Relaxed structures from a DFT study of pyridine adsorbed on β-Si3N4(10-10) with 4.5 NH2 and 4.5 NH per nm²

They can include metastable forms and reference structures, such as a clean host or a free molecule. Learned potentials proposed many of the starting structures, and made any amorphous part.

A slab (C5H35N55Si36), relaxed in r2SCAN+rVV10 with the first 48 atoms held:
131
Lattice="11.5584 0 0 -1.5723 11.451 0 0 0 30" pbc="T T F"
H 10.957 0.417 5
H 8.768 2.325 5
H 6.58 4.234 5
H 4.391 6.143 5
H 2.203 8.051 5
H 0.014 9.96 5
H 4.838 0.961 6.159
H 2.649 2.869 6.159
H 0.461 4.778 6.159
H 9.831 6.686 6.159
H 7.642 8.595 6.159
H 5.454 10.504 6.159
Si 10.872 0.317 6.477
Si 8.683 2.225 6.477
Si 6.495 4.134 6.477
Si 4.306 6.042 6.477
Si 2.118 7.951 6.477
Si -0.071 9.859 6.477
N 5.232 0.477 6.955
N 9.247 0.663 6.975
N 3.044 2.386 6.955
N 7.058 2.571 6.975
N 0.855 4.294 6.955
N 4.87 4.48 6.975
N 10.225 6.203 6.955
N 2.681 6.388 6.975
N 8.037 8.111 6.955
N 0.493 8.297 6.975
N 5.848 10.02 6.955
N 9.863 10.205 6.975
N 0.355 1.511 7.179
N 9.725 3.42 7.179
N 7.536 5.328 7.179
N 5.348 7.237 7.179
N 3.159 9.145 7.179
N 0.971 11.054 7.179
Si 1.998 1.187 7.629
Si -0.191 3.095 7.629
Si 9.18 5.003 7.629
Si 6.991 6.912 7.629
Si 4.803 8.82 7.629
Si 2.614 10.729 7.629
Si 6.138 1.516 7.997
Si 3.95 3.425 7.997
Si 1.761 5.333 7.997
Si -0.427 7.242 7.997
Si 8.943 9.15 7.997
Si 6.754 11.059 7.997
N 7.253 0.603 8.948
N 5.065 2.51 8.947
N 2.873 4.415 8.944
N 0.683 6.323 8.942
N 10.053 8.233 8.943
N 7.865 10.143 8.946
N 2.126 1.264 9.36
N -0.06 3.176 9.357
N 9.31 5.089 9.357
N 7.119 6.998 9.357
N 4.924 8.897 9.357
N 2.734 10.803 9.358
Si 3.236 0.336 10.314
Si 1.052 2.249 10.309
Si 10.425 4.164 10.304
Si 8.235 6.075 10.305
Si 6.043 7.979 10.309
Si 3.849 9.878 10.309
Si 7.369 0.719 10.675
Si 5.177 2.628 10.676
Si 2.99 4.54 10.671
Si 0.803 6.451 10.668
Si 10.174 8.359 10.669
Si 7.986 10.265 10.674
N 2.435 6.115 11.139
N 0.248 8.025 11.133
N 9.619 9.934 11.143
N 9.001 0.387 11.164
N 6.81 2.292 11.168
N 4.622 4.203 11.15
N 4.139 1.413 11.313
N 9.523 3.115 11.349
N 1.953 3.323 11.309
N -0.234 5.234 11.31
N 9.137 7.143 11.309
N 6.947 9.051 11.304
N 4.752 10.958 11.293
N 0.157 1.204 11.363
N 7.334 5.027 11.351
N 5.149 6.935 11.365
N 2.961 8.845 11.383
N 0.777 10.748 11.383
Si 10.091 1.55 11.839
Si 7.901 3.461 11.831
Si 5.707 5.362 11.837
Si 3.518 7.266 11.847
Si 1.328 9.167 11.863
Si -0.853 11.083 11.852
H 4.549 0.928 12.102
H 2.346 2.858 12.118
H 0.166 4.765 12.113
H 9.536 6.672 12.112
H 7.298 8.61 12.144
H 5.063 10.543 12.162
N 10.067 1.345 13.562
N 7.877 3.253 13.554
N 5.668 5.11 13.551
N 3.469 6.991 13.552
N 1.239 8.859 13.554
N -0.914 10.83 13.558
H 6.979 3.547 13.936
H 4.75 5.342 13.925
H 2.556 7.239 13.927
H 0.3 8.982 13.915
H 7.045 1.017 13.974
H 9.199 1.687 13.966
H 10.836 1.816 14.026
H 8.6 3.786 14.025
H 9.77 11.133 13.973
H 6.35 5.669 14.053
H 4.161 7.536 14.055
H -0.142 11.216 14.085
H 1.878 9.365 14.162
C 6.757 0.108 14.492
H 4.664 0.609 14.542
H 7.167 10.741 14.584
C 6.123 10.598 14.843
C 3.853 11.332 14.815
C 5.69 9.466 15.522
N 3.42 10.244 15.454
H 6.387 8.693 15.826
C 4.337 9.339 15.809
H 3.963 8.468 16.341

A slab (C5H35N55Si36), relaxed in r2SCAN+rVV10 with the first 48 atoms held:
131
Lattice="11.5584 0 0 -1.5723 11.451 0 0 0 30" pbc="T T F"
H 10.957 0.417 5
H 8.768 2.325 5
H 6.58 4.234 5
H 4.391 6.143 5
H 2.203 8.051 5
H 0.014 9.96 5
H 4.838 0.961 6.159
H 2.649 2.869 6.159
H 0.461 4.778 6.159
H 9.831 6.686 6.159
H 7.642 8.595 6.159
H 5.454 10.504 6.159
Si 10.872 0.317 6.477
Si 8.683 2.225 6.477
Si 6.495 4.134 6.477
Si 4.306 6.042 6.477
Si 2.118 7.951 6.477
Si -0.071 9.859 6.477
N 5.232 0.477 6.955
N 9.247 0.663 6.975
N 3.044 2.386 6.955
N 7.058 2.571 6.975
N 0.855 4.294 6.955
N 4.87 4.48 6.975
N 10.225 6.203 6.955
N 2.681 6.388 6.975
N 8.037 8.111 6.955
N 0.493 8.297 6.975
N 5.848 10.02 6.955
N 9.863 10.205 6.975
N 0.355 1.511 7.179
N 9.725 3.42 7.179
N 7.536 5.328 7.179
N 5.348 7.237 7.179
N 3.159 9.145 7.179
N 0.971 11.054 7.179
Si 1.998 1.187 7.629
Si -0.191 3.095 7.629
Si 9.18 5.003 7.629
Si 6.991 6.912 7.629
Si 4.803 8.82 7.629
Si 2.614 10.729 7.629
Si 6.138 1.516 7.997
Si 3.95 3.425 7.997
Si 1.761 5.333 7.997
Si -0.427 7.242 7.997
Si 8.943 9.15 7.997
Si 6.754 11.059 7.997
N 7.249 0.599 8.944
N 5.062 2.511 8.946
N 2.876 4.42 8.945
N 0.686 6.325 8.948
N 10.056 8.233 8.945
N 7.865 10.141 8.943
N 2.123 1.264 9.357
N -0.069 3.171 9.357
N 9.308 5.083 9.359
N 7.121 6.994 9.358
N 4.932 8.904 9.357
N 2.741 10.812 9.358
Si 3.236 0.342 10.311
Si 1.045 2.243 10.306
Si 10.419 4.155 10.311
Si 8.234 6.067 10.308
Si 6.046 7.979 10.306
Si 3.855 9.887 10.306
Si 7.368 0.722 10.671
Si 5.177 2.628 10.675
Si 2.99 4.537 10.672
Si 0.8 6.445 10.677
Si 10.172 8.357 10.673
Si 7.985 10.266 10.67
N 9.001 0.389 11.14
N 6.81 2.295 11.149
N 9.616 9.931 11.145
N 4.621 4.202 11.161
N 2.433 6.108 11.164
N 0.245 8.018 11.154
N 4.143 1.411 11.311
N 1.949 3.322 11.288
N -0.24 5.23 11.313
N 9.133 7.14 11.31
N 6.946 9.05 11.309
N 4.758 10.957 11.309
N 0.157 1.207 11.374
N 9.525 3.113 11.369
N 7.337 5.021 11.362
N 5.147 6.93 11.354
N 2.956 8.841 11.355
N 0.77 10.75 11.366
Si 10.085 1.538 11.849
Si 7.897 3.448 11.843
Si 5.711 5.362 11.841
Si 3.523 7.275 11.835
Si 1.329 9.178 11.844
Si -0.858 11.082 11.857
H 4.549 0.93 12.105
H 0.147 4.763 12.125
H 9.534 6.67 12.113
H 7.345 8.581 12.114
H 5.154 10.489 12.115
H 2.257 2.904 12.155
N 10.026 1.272 13.553
N 7.848 3.197 13.554
N 5.683 5.136 13.558
N 3.49 7.058 13.556
N 1.289 8.93 13.559
N -0.911 10.807 13.558
H 9.122 1.521 13.942
H 2.598 7.375 13.934
H 0.371 9.181 13.923
H 9.719 10.991 13.927
H 6.946 3.438 13.951
H 2.722 4.784 13.999
H 4.808 5.441 13.973
H 6.44 5.606 14.04
H 4.224 7.568 14.034
H 10.746 1.755 14.076
H 3.542 2.432 14.121
H 8.568 3.693 14.066
H 1.965 9.502 14.055
H -0.254 11.367 14.098
C 2.631 2.724 14.639
C 2.179 4.037 14.566
C 1.012 4.374 15.236
H 0.631 5.39 15.197
N 1.997 1.76 15.312
C 0.88 2.102 15.96
C 0.349 3.387 15.954
H 0.379 1.304 16.501
H 10.997 3.601 16.5

A slab (C5H35N55Si36), relaxed in r2SCAN+rVV10 with the first 48 atoms held:
131
Lattice="11.5584 0 0 -1.5723 11.451 0 0 0 30" pbc="T T F"
H 10.957 0.417 5
H 8.768 2.325 5
H 6.58 4.234 5
H 4.391 6.143 5
H 2.203 8.051 5
H 0.014 9.96 5
H 4.838 0.961 6.159
H 2.649 2.869 6.159
H 0.461 4.778 6.159
H 9.831 6.686 6.159
H 7.642 8.595 6.159
H 5.454 10.504 6.159
Si 10.872 0.317 6.477
Si 8.683 2.225 6.477
Si 6.495 4.134 6.477
Si 4.306 6.042 6.477
Si 2.118 7.951 6.477
Si -0.071 9.859 6.477
N 5.232 0.477 6.955
N 9.247 0.663 6.975
N 3.044 2.386 6.955
N 7.058 2.571 6.975
N 0.855 4.294 6.955
N 4.87 4.48 6.975
N 10.225 6.203 6.955
N 2.681 6.388 6.975
N 8.037 8.111 6.955
N 0.493 8.297 6.975
N 5.848 10.02 6.955
N 9.863 10.205 6.975
N 0.355 1.511 7.179
N 9.725 3.42 7.179
N 7.536 5.328 7.179
N 5.348 7.237 7.179
N 3.159 9.145 7.179
N 0.971 11.054 7.179
Si 1.998 1.187 7.629
Si -0.191 3.095 7.629
Si 9.18 5.003 7.629
Si 6.991 6.912 7.629
Si 4.803 8.82 7.629
Si 2.614 10.729 7.629
Si 6.138 1.516 7.997
Si 3.95 3.425 7.997
Si 1.761 5.333 7.997
Si -0.427 7.242 7.997
Si 8.943 9.15 7.997
Si 6.754 11.059 7.997
N 7.253 0.601 8.948
N 5.064 2.508 8.946
N 2.873 4.413 8.942
N 0.681 6.323 8.941
N 10.054 8.235 8.945
N 7.868 10.146 8.945
N 2.13 1.268 9.358
N -0.059 3.18 9.357
N 9.307 5.089 9.357
N 7.114 6.991 9.359
N 4.925 8.895 9.359
N 2.739 10.803 9.359
Si 3.241 0.339 10.31
Si 1.056 2.254 10.305
Si 10.424 4.166 10.304
Si 8.232 6.071 10.309
Si 6.039 7.973 10.312
Si 3.852 9.876 10.314
Si 7.368 0.719 10.677
Si 5.178 2.63 10.674
Si 2.991 4.543 10.667
Si 0.804 6.452 10.665
Si 10.174 8.357 10.673
Si 7.985 10.265 10.672
N 4.624 4.206 11.147
N 2.437 6.119 11.12
N 0.249 8.025 11.142
N 9.002 0.387 11.167
N 6.81 2.293 11.16
N 9.617 9.931 11.152
N 4.138 1.415 11.312
N 9.522 3.118 11.349
N 1.954 3.327 11.31
N -0.233 5.236 11.309
N 9.137 7.14 11.311
N 6.95 9.047 11.298
N 4.754 10.957 11.302
N 0.158 1.206 11.352
N 7.336 5.027 11.366
N 5.152 6.937 11.384
N 2.966 8.839 11.385
N 0.774 10.748 11.368
Si 10.095 1.555 11.833
Si 7.898 3.455 11.837
Si -0.853 11.086 11.839
Si 5.706 5.359 11.851
Si 3.515 7.256 11.858
Si 1.334 9.173 11.854
H 4.535 0.945 12.116
H 2.358 2.856 12.11
H 0.17 4.765 12.109
H 9.541 6.667 12.111
H 7.305 8.603 12.134
H 5.08 10.533 12.161
N 3.419 6.92 13.541
N 10.084 1.36 13.556
N 7.861 3.221 13.557
N 5.657 5.085 13.559
N 1.283 8.916 13.559
N -0.896 10.847 13.553
H 6.955 3.512 13.923
H 4.727 5.274 13.925
H 2.491 7.093 13.912
H 7.297 10.718 13.943
H 9.216 1.696 13.964
H 10.854 1.831 14.015
H 8.568 3.764 14.042
H 0.398 9.19 13.972
H 9.769 11.112 13.958
H 6.306 5.656 14.089
H 2.043 9.343 14.074
H -0.167 11.342 14.054
H 4.094 7.371 14.151
H 7.035 0.886 14.394
C 6.404 10.402 14.466
H 7.033 8.357 14.699
C 5.381 11.305 14.724
C 6.252 9.089 14.892
C 4.257 10.855 15.406
N 5.177 8.64 15.543
H 5.008 0.072 15.638
C 4.205 9.522 15.795
H 3.34 9.136 16.328

A slab (C5H35N55Si36), relaxed in r2SCAN+rVV10 with the first 48 atoms held:
131
Lattice="11.5584 0 0 -1.5723 11.451 0 0 0 30" pbc="T T F"
H 10.957 0.417 5
H 8.768 2.325 5
H 6.58 4.234 5
H 4.391 6.143 5
H 2.203 8.051 5
H 0.014 9.96 5
H 4.838 0.961 6.159
H 2.649 2.869 6.159
H 0.461 4.778 6.159
H 9.831 6.686 6.159
H 7.642 8.595 6.159
H 5.454 10.504 6.159
Si 10.872 0.317 6.477
Si 8.683 2.225 6.477
Si 6.495 4.134 6.477
Si 4.306 6.042 6.477
Si 2.118 7.951 6.477
Si -0.071 9.859 6.477
N 5.232 0.477 6.955
N 9.247 0.663 6.975
N 3.044 2.386 6.955
N 7.058 2.571 6.975
N 0.855 4.294 6.955
N 4.87 4.48 6.975
N 10.225 6.203 6.955
N 2.681 6.388 6.975
N 8.037 8.111 6.955
N 0.493 8.297 6.975
N 5.848 10.02 6.955
N 9.863 10.205 6.975
N 0.355 1.511 7.179
N 9.725 3.42 7.179
N 7.536 5.328 7.179
N 5.348 7.237 7.179
N 3.159 9.145 7.179
N 0.971 11.054 7.179
Si 1.998 1.187 7.629
Si -0.191 3.095 7.629
Si 9.18 5.003 7.629
Si 6.991 6.912 7.629
Si 4.803 8.82 7.629
Si 2.614 10.729 7.629
Si 6.138 1.516 7.997
Si 3.95 3.425 7.997
Si 1.761 5.333 7.997
Si -0.427 7.242 7.997
Si 8.943 9.15 7.997
Si 6.754 11.059 7.997
N 7.252 0.601 8.947
N 5.063 2.508 8.944
N 2.873 4.417 8.944
N 0.685 6.325 8.946
N 10.055 8.234 8.947
N 7.869 10.143 8.947
N 2.127 1.269 9.358
N -0.063 3.177 9.356
N 9.305 5.083 9.355
N 7.116 6.992 9.356
N 4.929 8.9 9.358
N 2.744 10.811 9.358
Si 3.242 0.346 10.308
Si 1.053 2.256 10.307
Si 10.423 4.163 10.307
Si 8.233 6.068 10.307
Si 6.044 7.974 10.307
Si 3.857 9.886 10.309
Si 7.369 0.724 10.674
Si 5.181 2.633 10.671
Si 2.991 4.542 10.671
Si 0.806 6.449 10.674
Si 10.174 8.352 10.674
Si 7.985 10.263 10.674
N 4.624 4.207 11.139
N 2.44 6.118 11.149
N 9.001 0.386 11.154
N 6.814 2.298 11.155
N 0.249 8.024 11.152
N 9.617 9.928 11.164
N 4.145 1.416 11.31
N 1.958 3.323 11.306
N -0.231 5.234 11.296
N 9.133 7.141 11.297
N 6.938 9.055 11.303
N 4.756 10.961 11.312
N 0.154 1.209 11.358
N 9.527 3.119 11.364
N 7.337 5.028 11.364
N 5.153 6.936 11.371
N 2.964 8.845 11.369
N 0.775 10.751 11.362
Si 10.087 1.547 11.839
Si 7.899 3.458 11.845
Si 5.708 5.358 11.841
Si 1.334 9.178 11.842
Si -0.851 11.093 11.841
Si 3.525 7.271 11.85
H 4.549 0.942 12.109
H 2.341 2.865 12.124
H 5.159 10.485 12.109
H 0.066 4.836 12.177
H 9.403 6.744 12.189
H 7.269 8.621 12.156
N 5.649 5.086 13.546
N 10.036 1.302 13.557
N 7.869 3.224 13.561
N 3.488 7.022 13.561
N 1.29 8.925 13.553
N -0.885 10.871 13.558
H 9.394 8.589 13.693
H 9.131 1.598 13.922
H 6.955 3.467 13.936
H 4.731 5.307 13.922
H 10.744 1.837 14.048
H 8.555 3.804 14.035
H 2.594 7.292 13.962
H 0.379 9.121 13.955
H 9.798 11.192 13.961
H -0.122 11.33 14.042
H 6.331 5.63 14.064
H 4.229 7.495 14.065
H 1.982 9.458 14.068
C 8.657 8.231 14.404
H 7.613 10.108 14.475
N 8.78 6.963 14.809
C 7.656 9.09 14.847
C 7.898 6.526 15.709
C 6.732 8.609 15.766
H 8.018 5.497 16.04
H 5.934 9.244 16.135
C 6.86 7.3 16.214
H 6.172 6.88 16.937
